Relaxed structures from a DFT study of the reaction O-H* + ZrCp(NMe2)3 → O-Zr(NMe2)3* + CpH (first ligand exchange) on α-cristobalite SiO2(101) with 4.9 single silanols per nm²

They can include metastable forms, forms that only their symmetry keeps from distorting, and reference structures, such as a clean host or a free molecule. Many lattices were held, and may come from another functional. Learned potentials proposed many of the starting structures, and made any amorphous part.

A slab (16 H, 64 O and 32 Si atoms), relaxed in r2SCAN+rVV10 with the first 40 atoms held:
112
Lattice="12.8567 0 0 -2.0524 12.6918 0 0 0 27.5" pbc="T T F"
H 7.08 2.814 6
H 3.353 5.987 6
H -0.375 9.16 6
H 8.755 12.333 6
H 1.73 0.184 6.474
H 10.859 3.357 6.474
H 7.132 6.53 6.474
H 3.405 9.703 6.474
O 5.86 1.102 7.332
O 2.133 4.275 7.332
O 11.262 7.448 7.332
O 7.535 10.621 7.332
Si 6.589 2.542 7.355
Si 2.862 5.715 7.355
Si -0.866 8.888 7.355
Si 8.264 12.061 7.355
Si 2.254 0.294 7.843
O 9.266 0.518 7.774
Si 11.383 3.467 7.843
O 5.539 3.691 7.774
Si 7.656 6.64 7.843
O 1.812 6.864 7.774
Si 3.929 9.813 7.843
O 10.942 10.037 7.774
O 0 2.816 7.898
O 9.129 5.989 7.898
O 5.402 9.162 7.898
O 1.675 12.335 7.898
Si 5.232 0.017 8.345
O 2.383 1.84 8.29
Si 1.505 3.19 8.345
O 11.512 5.013 8.29
Si 10.634 6.363 8.345
O 7.785 8.186 8.29
Si 6.907 9.536 8.345
O 4.058 11.358 8.29
O 7.806 2.577 8.414
O 4.078 5.75 8.414
O 0.351 8.923 8.414
O 9.48 12.096 8.414
Si 10.775 11.237 8.85
Si 9.108 1.72 8.854
O 10.409 2.677 8.866
Si 5.379 4.893 8.855
O 6.681 5.848 8.866
Si 1.651 8.067 8.855
O 2.954 9.021 8.867
O -0.773 12.187 8.869
O 5.259 0.625 9.84
O 1.529 3.827 9.827
O 10.669 7.009 9.82
O 6.929 10.181 9.822
O 10.527 10.656 10.335
O 8.929 1.15 10.354
O 5.186 4.332 10.36
O 1.454 7.512 10.362
O 0.106 2.132 11.242
O 9.205 5.329 11.208
O 5.467 8.515 11.226
Si 4.608 0.397 11.296
Si 0.867 3.563 11.271
Si 9.987 6.747 11.253
Si 6.257 9.932 11.262
O 1.724 11.695 11.291
O 3.608 1.627 11.611
O -0.165 4.759 11.613
O 8.959 7.946 11.585
O 5.243 11.138 11.605
Si 9.401 1.364 11.89
Si 5.664 4.544 11.895
Si 1.918 7.699 11.903
Si 11.032 10.833 11.861
O -0.354 10.185 12.012
O 10.874 0.753 12.142
O 7.138 3.936 12.136
O 3.398 7.105 12.138
O 9.518 2.931 12.267
O 5.775 6.109 12.281
O 2.013 9.257 12.338
O -1.677 12.39 12.262
O 5.76 0.396 12.429
Si 12.428 1.096 12.38
O 2.029 3.597 12.397
Si 8.686 4.309 12.365
O 11.142 6.76 12.387
Si 4.944 7.49 12.375
O 7.42 9.936 12.387
Si 1.158 10.627 12.365
Si -0.399 5.891 12.749
Si 8.728 9.056 12.743
O 8.344 0.593 12.831
Si 3.359 2.746 12.756
O 4.617 3.758 12.849
O 0.876 6.886 12.837
O 10.007 10.046 12.837
Si 5.052 12.246 12.781
O -0.183 1.769 13.844
O 8.917 5.026 13.814
O 5.15 8.202 13.83
O 1.287 11.368 13.813
O 8.378 8.314 14.15
H 0.73 1.734 14.167
O 3.014 2.023 14.174
H 9.817 4.965 14.167
O -0.761 5.189 14.174
H 6.057 8.194 14.17
H 4.883 10.561 14.23
O 4.893 11.525 14.22
H 8.687 7.405 14.255
H 3.455 1.185 14.355
H -0.353 4.339 14.372
H 1.36 10.815 14.595

A slab (6 C, 33 H, 3 N, 64 O, 32 Si and 1 Zr atoms), relaxed in r2SCAN+rVV10 with the first 40 atoms held:
139
Lattice="12.8567 0 0 -2.0524 12.6918 0 0 0 27.5" pbc="T T F"
H 7.08 2.814 6
H 3.353 5.987 6
H -0.375 9.16 6
H 8.755 12.333 6
H 1.73 0.184 6.474
H 10.859 3.357 6.474
H 7.132 6.53 6.474
H 3.405 9.703 6.474
O 5.86 1.102 7.332
O 2.133 4.275 7.332
O 11.262 7.448 7.332
O 7.535 10.621 7.332
Si 6.589 2.542 7.355
Si 2.862 5.715 7.355
Si -0.866 8.888 7.355
Si 8.264 12.061 7.355
Si 2.254 0.295 7.843
O 9.267 0.518 7.773
Si 11.383 3.467 7.843
O 5.539 3.691 7.773
Si 7.656 6.64 7.843
O 1.812 6.864 7.773
Si 3.929 9.813 7.843
O 10.941 10.037 7.773
O 0 2.816 7.898
O 9.129 5.989 7.898
O 5.402 9.162 7.898
O 1.675 12.335 7.898
Si 5.232 0.017 8.345
O 2.383 1.84 8.29
Si 1.505 3.19 8.345
O 11.512 5.013 8.29
Si 10.634 6.363 8.345
O 7.785 8.186 8.29
Si 6.907 9.536 8.345
O 4.058 11.358 8.29
O 7.806 2.577 8.414
O 4.078 5.75 8.414
O 0.351 8.923 8.414
O 9.481 12.096 8.414
Si 9.108 1.72 8.853
O 10.408 2.677 8.866
Si 5.378 4.892 8.853
O 6.681 5.849 8.864
Si 1.651 8.063 8.852
O 2.953 9.021 8.865
Si 10.779 11.237 8.853
O -0.775 12.193 8.865
O 5.23 0.684 9.815
O 1.526 3.829 9.823
O 10.66 7.004 9.824
O 6.911 10.186 9.825
O 1.468 7.453 10.337
O 10.565 10.661 10.347
O 8.937 1.143 10.356
O 5.196 4.318 10.352
O 0.078 2.161 11.248
O 9.197 5.34 11.233
O 5.475 8.509 11.237
O 1.727 11.706 11.2
Si 4.546 0.438 11.256
Si 0.86 3.583 11.267
Si 9.987 6.755 11.262
Si 6.259 9.924 11.273
O 3.549 1.645 11.636
O -0.167 4.791 11.59
O 8.966 7.962 11.594
O 5.23 11.113 11.654
Si 9.411 1.361 11.892
Si 5.664 4.53 11.888
Si 1.937 7.694 11.87
Si 11.074 10.853 11.876
O 7.137 3.918 12.146
O 3.408 7.085 12.146
O -0.314 10.228 12.071
O 10.877 0.756 12.174
O 2.061 9.264 12.192
O 9.514 2.927 12.27
O 5.794 6.098 12.26
Si 1.23 10.648 12.341
O -1.665 12.418 12.262
O 5.746 0.462 12.351
Si 12.436 1.117 12.392
O 2.008 3.619 12.4
Si 8.681 4.305 12.377
O 11.141 6.774 12.396
Si 4.953 7.47 12.376
O 7.43 9.953 12.39
Si -0.386 5.914 12.739
Si 8.748 9.083 12.744
Si 5.003 12.298 12.725
O 8.343 0.574 12.828
Si 3.331 2.766 12.802
O 4.614 3.762 12.841
O 0.881 6.918 12.826
O 10.025 10.07 12.837
O 8.913 4.997 13.838
O 5.189 8.162 13.838
O 1.516 11.297 13.765
O -0.163 1.79 13.855
H 0.759 1.787 14.162
O 2.999 2.119 14.234
H 9.824 4.959 14.167
O -0.729 5.195 14.162
H 6.107 8.149 14.151
O 8.388 8.358 14.161
O 4.627 11.669 14.205
H -0.322 4.337 14.332
H 8.744 7.472 14.303
H 6.318 1.575 14.445
H 4.928 10.772 14.408
H 3.714 1.68 14.832
H -0.394 12.439 15.103
H 5.784 2.924 15.432
C 6.012 1.848 15.453
Zr 2.411 11.695 15.513
N 4.839 1.086 15.887
H 3.6 8.186 15.897
H 1.976 8.896 15.902
H 6.871 1.707 16.127
H -1.306 11.281 16.084
C -0.527 12.059 16.12
C 2.944 8.896 16.419
N 3.51 10.235 16.441
H 5.537 9.638 16.618
N 0.721 11.534 16.644
H 1.138 0.191 16.742
H 4.085 2.735 16.989
C 4.342 1.675 17.136
C 4.792 10.293 17.104
H 5.188 11.314 17.096
H 2.768 8.516 17.438
H 3.451 1.148 17.481
H 5.099 1.632 17.934
H -0.193 10.157 17.961
C 0.552 10.968 17.964
H 4.724 9.969 18.154
H 1.498 10.566 18.332
H 0.2 11.725 18.684

A slab (6 C, 33 H, 3 N, 64 O, 32 Si and 1 Zr atoms), relaxed in r2SCAN+rVV10 with the first 40 atoms held:
139
Lattice="12.8567 0 0 -2.0524 12.6918 0 0 0 27.5" pbc="T T F"
H 7.08 2.814 6
H 3.353 5.987 6
H -0.375 9.16 6
H 8.755 12.333 6
H 1.73 0.184 6.474
H 10.859 3.357 6.474
H 7.132 6.53 6.474
H 3.405 9.703 6.474
O 5.86 1.102 7.332
O 2.133 4.275 7.332
O 11.262 7.448 7.332
O 7.535 10.621 7.332
Si 6.589 2.542 7.355
Si 2.862 5.715 7.355
Si -0.866 8.888 7.355
Si 8.264 12.061 7.355
Si 2.254 0.295 7.843
O 9.267 0.518 7.773
Si 11.383 3.467 7.843
O 5.539 3.691 7.773
Si 7.656 6.64 7.843
O 1.812 6.864 7.773
Si 3.929 9.813 7.843
O 10.941 10.037 7.773
O 0 2.816 7.898
O 9.129 5.989 7.898
O 5.402 9.162 7.898
O 1.675 12.335 7.898
Si 5.232 0.017 8.345
O 2.383 1.84 8.29
Si 1.505 3.19 8.345
O 11.512 5.013 8.29
Si 10.634 6.363 8.345
O 7.785 8.186 8.29
Si 6.907 9.536 8.345
O 4.058 11.358 8.29
O 7.806 2.577 8.414
O 4.078 5.75 8.414
O 0.351 8.923 8.414
O 9.481 12.096 8.414
Si 9.105 1.72 8.851
O 10.408 2.675 8.865
Si 5.379 4.894 8.852
O 6.681 5.851 8.864
Si 1.65 8.066 8.856
O 2.956 9.018 8.865
Si 10.779 11.237 8.853
O -0.776 12.193 8.866
O 5.291 0.66 9.815
O 1.536 3.791 9.848
O 10.648 6.998 9.826
O 6.894 10.184 9.827
O 5.192 4.327 10.349
O 10.562 10.657 10.346
O 8.914 1.148 10.354
O 1.444 7.506 10.357
Si 4.514 0.431 11.202
O -0.017 2.169 11.225
O 9.141 5.356 11.233
O 1.696 11.698 11.154
Si 0.853 3.543 11.288
Si 9.957 6.759 11.258
O 5.441 8.526 11.256
Si 6.226 9.941 11.272
O 3.526 1.673 11.454
O -0.122 4.795 11.609
O 8.953 7.981 11.585
O 5.196 11.143 11.631
Si 9.344 1.381 11.898
Si 5.606 4.539 11.9
Si 1.892 7.748 11.898
Si 11.041 10.867 11.88
O -0.345 10.269 12.115
O 10.798 0.755 12.208
O 7.083 3.942 12.187
O 3.357 7.122 12.16
O 9.461 2.947 12.269
O 5.722 6.107 12.286
O 2.017 9.311 12.266
O -1.729 12.438 12.252
O 5.647 0.466 12.379
Si 12.356 1.126 12.373
Si 8.63 4.327 12.385
O 11.11 6.747 12.391
Si 4.903 7.492 12.396
O 7.397 9.969 12.388
Si 1.199 10.712 12.368
O 1.945 3.451 12.482
Si -0.4 5.919 12.743
Si 8.715 9.095 12.739
Si 4.938 12.311 12.716
O 8.251 0.618 12.822
Si 3.343 2.638 12.764
O 4.532 3.753 12.803
O 0.833 6.96 12.841
O 9.987 10.09 12.841
O 1.472 11.458 13.747
O -0.22 1.803 13.84
O 8.883 5.022 13.843
O 5.117 8.195 13.855
H 0.729 1.887 14.021
O 3.277 1.756 14.085
H 9.802 5.002 14.152
O -0.741 5.187 14.163
H 6.03 8.214 14.178
O 8.364 8.356 14.15
O 4.546 11.686 14.179
H -0.395 4.295 14.281
H 8.674 7.448 14.257
H 4.551 10.728 14.305
Zr 4.373 0.124 15.049
H -0.813 12.354 15.012
H 6.281 3.442 15.146
H 1.595 9.786 15.444
H 7.883 1.672 15.508
H 4.573 3.183 15.534
N 5.792 1.471 15.778
C 5.59 2.914 15.822
H 2.259 1.563 15.976
C -0.638 12.398 16.088
H 7.364 0.117 16.179
C 7.159 1.187 16.182
N 2.504 0.659 16.376
H 2.978 9.226 16.404
C 2.143 9.946 16.373
H -0.332 11.408 16.432
N 2.628 11.314 16.468
H -1.565 12.688 16.594
H 5.779 3.297 16.838
H 7.357 1.573 17.196
H 1.481 9.689 17.219
H 4.263 10.86 17.735
C 3.349 11.478 17.716
C 2.72 0.806 17.821
H 3.64 12.518 17.871
H 3.539 1.505 17.999
H 0.943 12.528 18.233
H 1.814 1.165 18.323
H 2.743 11.16 18.582

A slab (6 C, 33 H, 3 N, 64 O, 32 Si and 1 Zr atoms), relaxed in r2SCAN+rVV10 with the first 40 atoms held:
139
Lattice="12.8567 0 0 -2.0524 12.6918 0 0 0 27.5" pbc="T T F"
H 7.08 2.814 6
H 3.353 5.987 6
H -0.375 9.16 6
H 8.755 12.333 6
H 1.73 0.184 6.474
H 10.859 3.357 6.474
H 7.132 6.53 6.474
H 3.405 9.703 6.474
O 5.86 1.102 7.332
O 2.133 4.275 7.332
O 11.262 7.448 7.332
O 7.535 10.621 7.332
Si 6.589 2.542 7.355
Si 2.862 5.715 7.355
Si -0.866 8.888 7.355
Si 8.264 12.061 7.355
Si 2.254 0.295 7.843
O 9.267 0.518 7.773
Si 11.383 3.467 7.843
O 5.539 3.691 7.773
Si 7.656 6.64 7.843
O 1.812 6.864 7.773
Si 3.929 9.813 7.843
O 10.941 10.037 7.773
O 0 2.816 7.898
O 9.129 5.989 7.898
O 5.402 9.162 7.898
O 1.675 12.335 7.898
Si 5.232 0.017 8.345
O 2.383 1.84 8.29
Si 1.505 3.19 8.345
O 11.512 5.013 8.29
Si 10.634 6.363 8.345
O 7.785 8.186 8.29
Si 6.907 9.536 8.345
O 4.058 11.358 8.29
O 7.806 2.577 8.414
O 4.078 5.75 8.414
O 0.351 8.923 8.414
O 9.481 12.096 8.414
Si 9.107 1.719 8.854
O 10.407 2.676 8.866
Si 5.38 4.894 8.851
O 6.682 5.85 8.864
Si 1.65 8.062 8.851
O 2.953 9.02 8.865
Si 10.779 11.237 8.853
O -0.776 12.194 8.865
O 5.229 0.69 9.813
O 1.526 3.816 9.832
O 10.661 7.002 9.825
O 6.915 10.187 9.824
O 1.46 7.443 10.33
O 10.57 10.653 10.345
O 8.928 1.143 10.357
O 5.203 4.329 10.354
O 9.209 5.332 11.238
O 5.474 8.517 11.237
O 1.722 11.711 11.188
Si 4.552 0.437 11.255
O 0.062 2.159 11.26
Si 0.856 3.572 11.275
Si 9.991 6.752 11.264
Si 6.262 9.93 11.272
O -0.158 4.791 11.598
O 8.966 7.954 11.597
O 5.232 11.118 11.647
O 3.559 1.648 11.65
Si 9.399 1.351 11.895
Si 5.675 4.555 11.886
Si 1.939 7.691 11.858
Si 11.081 10.845 11.873
O 3.409 7.072 12.124
O -0.305 10.223 12.071
O 10.866 0.738 12.165
O 7.139 3.928 12.153
O 2.073 9.262 12.163
O 9.511 2.916 12.275
O 5.807 6.119 12.266
Si 1.242 10.643 12.328
O -1.665 12.411 12.255
O 5.745 0.455 12.353
Si 12.422 1.1 12.392
O 1.999 3.594 12.418
Si 8.689 4.3 12.382
O 11.147 6.774 12.397
Si 4.946 7.481 12.374
O 7.435 9.951 12.387
Si -0.379 5.918 12.742
Si 8.751 9.08 12.745
Si 4.999 12.283 12.742
O 8.332 0.573 12.836
Si 3.349 2.782 12.8
O 4.612 3.796 12.833
O 0.886 6.924 12.825
O 10.033 10.062 12.835
O 8.922 4.989 13.845
O 5.142 8.179 13.839
O 1.545 11.278 13.751
O -0.186 1.755 13.866
H 0.718 1.684 14.207
H 6.167 2.014 14.158
H 9.834 4.956 14.171
O -0.72 5.204 14.168
H 6.052 8.185 14.17
O 8.399 8.359 14.165
O 4.641 11.639 14.208
O 3.07 2.146 14.257
H -0.296 4.357 14.35
H 8.737 7.465 14.298
H 4.743 10.683 14.315
H 3.804 1.882 14.884
C 6.205 2.017 15.248
Zr 2.244 11.967 15.491
H 7.211 1.695 15.558
H 6.073 3.058 15.577
H -0.172 10.281 15.581
H -1.479 11.467 15.608
N 5.178 1.152 15.803
H 1.56 9.019 16.099
H 3.162 8.275 16.189
C -0.592 11.111 16.157
N 0.379 12.175 16.329
N 3.137 10.371 16.433
H 0.924 0.954 16.478
C 2.527 9.07 16.61
H 5.127 9.685 16.664
H 4.899 11.427 16.894
C 1.837 0.62 16.998
H 2.524 1.468 17.029
C 4.437 10.448 17.063
H -0.939 10.709 17.122
C 5.201 1.188 17.262
H 4.597 0.369 17.698
H 6.223 1.076 17.654
H 4.777 2.117 17.668
H 2.355 8.835 17.673
H 1.542 0.381 18.033
H 4.378 10.288 18.152

A slab (6 C, 33 H, 3 N, 64 O, 32 Si and 1 Zr atoms), relaxed in r2SCAN+rVV10 with the first 40 atoms held:
139
Lattice="12.8567 0 0 -2.0524 12.6918 0 0 0 27.5" pbc="T T F"
H 7.08 2.814 6
H 3.353 5.987 6
H -0.375 9.16 6
H 8.755 12.333 6
H 1.73 0.184 6.474
H 10.859 3.357 6.474
H 7.132 6.53 6.474
H 3.405 9.703 6.474
O 5.86 1.102 7.332
O 2.133 4.275 7.332
O 11.262 7.448 7.332
O 7.535 10.621 7.332
Si 6.589 2.542 7.355
Si 2.862 5.715 7.355
Si -0.866 8.888 7.355
Si 8.264 12.061 7.355
Si 2.254 0.294 7.843
O 9.266 0.518 7.774
Si 11.383 3.467 7.843
O 5.539 3.691 7.774
Si 7.656 6.64 7.843
O 1.812 6.864 7.774
Si 3.929 9.813 7.843
O 10.942 10.037 7.774
O 0 2.816 7.898
O 9.129 5.989 7.898
O 5.402 9.162 7.898
O 1.675 12.335 7.898
Si 5.232 0.017 8.345
O 2.383 1.84 8.29
Si 1.505 3.19 8.345
O 11.512 5.013 8.29
Si 10.634 6.363 8.345
O 7.785 8.186 8.29
Si 6.907 9.536 8.345
O 4.058 11.358 8.29
O 7.806 2.577 8.414
O 4.078 5.75 8.414
O 0.351 8.923 8.414
O 9.48 12.096 8.414
Si 9.108 1.72 8.854
O 10.408 2.677 8.867
Si 5.378 4.892 8.853
O 6.68 5.85 8.865
Si 1.651 8.063 8.852
O 2.953 9.021 8.866
Si 10.779 11.238 8.854
O -0.775 12.193 8.866
O 5.23 0.681 9.816
O 1.524 3.831 9.823
O 10.659 7.004 9.825
O 6.912 10.186 9.826
O 1.467 7.455 10.338
O 10.568 10.661 10.348
O 8.938 1.142 10.357
O 5.195 4.318 10.352
O 9.193 5.344 11.237
O 5.473 8.513 11.238
O 1.722 11.712 11.21
Si 4.545 0.442 11.257
O 0.073 2.167 11.25
Si 0.855 3.588 11.266
Si 9.985 6.758 11.263
Si 6.258 9.927 11.273
O 3.55 1.653 11.63
O -0.17 4.798 11.588
O 8.966 7.968 11.593
O 5.229 11.117 11.652
Si 9.411 1.362 11.893
Si 5.662 4.532 11.889
Si 1.935 7.697 11.87
Si 11.074 10.857 11.877
O 7.133 3.918 12.149
O 3.406 7.086 12.147
O -0.315 10.23 12.079
O 10.877 0.758 12.18
O 2.061 9.267 12.193
O 9.512 2.928 12.269
O 5.793 6.101 12.258
Si 1.23 10.649 12.349
O -1.664 12.422 12.259
O 5.744 0.466 12.354
Si 12.436 1.12 12.394
O 2.004 3.626 12.398
Si 8.678 4.306 12.379
O 11.138 6.777 12.399
Si 4.952 7.472 12.376
O 7.427 9.956 12.392
Si -0.388 5.919 12.739
Si 8.748 9.088 12.744
Si 5.001 12.301 12.724
O 8.342 0.575 12.829
Si 3.327 2.772 12.798
O 4.61 3.768 12.842
O 0.879 6.923 12.827
O 10.023 10.077 12.838
O 8.911 4.993 13.842
O 5.189 8.16 13.839
O 1.519 11.29 13.777
O -0.159 1.789 13.858
H 6.108 8.148 14.148
H 0.764 1.787 14.161
O 2.992 2.119 14.226
H 9.822 4.956 14.169
O -0.728 5.197 14.162
O 8.39 8.362 14.161
O 4.625 11.669 14.204
H -0.319 4.34 14.33
H 8.75 7.478 14.304
H 4.94 10.78 14.414
H 6.373 1.545 14.495
H 3.712 1.676 14.817
H -0.385 12.435 15.112
H 5.766 2.93 15.387
C 6.007 1.86 15.471
Zr 2.416 11.702 15.523
N 4.825 1.099 15.88
H 2.053 8.876 15.932
H 3.698 8.221 15.982
H -1.29 11.262 16.079
C -0.522 12.049 16.126
H 6.83 1.765 16.195
C 3.006 8.919 16.474
N 3.526 10.275 16.485
H 1.128 0.173 16.748
H 5.563 9.744 16.742
N 0.729 11.536 16.657
H 4.036 2.769 16.923
C 4.283 1.711 17.099
C 4.786 10.391 17.184
H 5.153 11.423 17.152
H 3.378 1.193 17.419
H 2.815 8.551 17.495
H 5.009 1.679 17.925
H -0.185 10.166 17.982
C 0.559 10.978 17.98
H 4.694 10.101 18.242
H 1.506 10.58 18.351
H 0.205 11.739 18.695

A slab (6 C, 33 H, 3 N, 64 O, 32 Si and 1 Zr atoms), relaxed in r2SCAN+rVV10 with the first 40 atoms held:
139
Lattice="12.8567 0 0 -2.0524 12.6918 0 0 0 27.5" pbc="T T F"
H 7.08 2.814 6
H 3.353 5.987 6
H -0.375 9.16 6
H 8.755 12.333 6
H 1.73 0.184 6.474
H 10.859 3.357 6.474
H 7.132 6.53 6.474
H 3.405 9.703 6.474
O 5.86 1.102 7.332
O 2.133 4.275 7.332
O 11.262 7.448 7.332
O 7.535 10.621 7.332
Si 6.589 2.542 7.355
Si 2.862 5.715 7.355
Si -0.866 8.888 7.355
Si 8.264 12.061 7.355
Si 2.254 0.294 7.843
O 9.266 0.518 7.774
Si 11.383 3.467 7.843
O 5.539 3.691 7.774
Si 7.656 6.64 7.843
O 1.812 6.864 7.774
Si 3.929 9.813 7.843
O 10.942 10.037 7.774
O 0 2.816 7.898
O 9.129 5.989 7.898
O 5.402 9.162 7.898
O 1.675 12.335 7.898
Si 5.232 0.017 8.345
O 2.383 1.84 8.29
Si 1.505 3.19 8.345
O 11.512 5.013 8.29
Si 10.634 6.363 8.345
O 7.785 8.186 8.29
Si 6.907 9.536 8.345
O 4.058 11.358 8.29
O 7.806 2.577 8.414
O 4.078 5.75 8.414
O 0.351 8.923 8.414
O 9.48 12.096 8.414
Si 1.653 8.065 8.847
Si 10.779 11.236 8.849
Si 9.107 1.72 8.854
O 10.407 2.678 8.866
Si 5.379 4.892 8.857
O 6.681 5.85 8.866
O 2.953 9.023 8.866
O -0.775 12.192 8.867
O 5.214 0.659 9.832
O 1.506 3.873 9.804
O 10.659 6.997 9.828
O 6.937 10.175 9.824
O 1.47 7.469 10.336
O 10.569 10.62 10.328
O 8.927 1.151 10.358
O 5.211 4.321 10.363
O 0.079 2.181 11.183
Si 0.84 3.613 11.247
O 9.189 5.328 11.238
O 5.461 8.52 11.233
Si 4.583 0.439 11.304
Si 9.976 6.746 11.26
Si 6.258 9.932 11.26
O 1.744 11.714 11.305
O -0.188 4.806 11.624
O 8.955 7.956 11.585
O 5.249 11.144 11.591
O 3.575 1.636 11.699
Si 9.424 1.346 11.89
Si 5.665 4.537 11.906
Si 1.941 7.705 11.865
Si 11.065 10.842 11.853
O 10.901 0.749 12.128
O 3.405 7.08 12.145
O -0.327 10.207 12.087
O 7.136 3.927 12.19
O 2.078 9.272 12.21
O -1.654 12.41 12.183
Si 12.468 1.125 12.334
O 9.517 2.912 12.291
O 2.02 3.657 12.347
O 5.795 6.109 12.268
O 5.786 0.451 12.389
Si 8.689 4.295 12.39
O 11.111 6.758 12.411
Si 4.949 7.479 12.372
O 7.414 9.941 12.395
Si 1.205 10.623 12.379
Si 8.74 9.079 12.734
Si 5.04 12.263 12.747
O 8.379 0.553 12.842
Si 3.319 2.786 12.821
Si -0.392 5.94 12.773
O 0.871 6.952 12.814
O 10.01 10.078 12.824
O 4.604 3.783 12.858
O -0.033 1.767 13.753
O 5.167 8.176 13.836
O 8.955 4.986 13.852
O 1.329 11.199 13.89
H 9.889 5.061 14.101
H 2.528 5.198 14.113
O -0.68 5.287 14.224
H 6.081 8.165 14.156
O 8.405 8.346 14.154
H 4.944 10.594 14.233
H 2.205 11.475 14.188
O 4.727 11.532 14.168
O 2.931 2.214 14.266
H 8.741 7.448 14.264
H 0.092 4.981 14.821
H 11.322 3.008 14.973
H -0.575 12.424 15.136
C 2.426 5.339 15.188
Zr 1.167 2.403 15.251
H 11.368 0.7 15.447
H 2.155 6.392 15.352
N 1.403 4.451 15.743
H 3.406 5.164 15.654
N 11.58 2.745 15.924
H 9.901 1.439 16.129
C 10.997 1.415 16.181
C -0.588 12.421 16.235
H 0.348 11.937 16.546
H 11.343 4.732 16.584
H -1.43 11.788 16.555
N 1.357 1.079 16.766
H 9.885 3.727 16.753
C 10.98 3.735 16.829
H 11.296 1.084 17.178
C 1.202 4.764 17.154
H 0.733 5.751 17.289
H 0.552 4.028 17.637
H 2.157 4.776 17.7
H 11.249 3.498 17.861
C 1.366 1.119 18.206
H 0.525 0.549 18.634
H 2.291 0.684 18.612
H 1.296 2.148 18.57
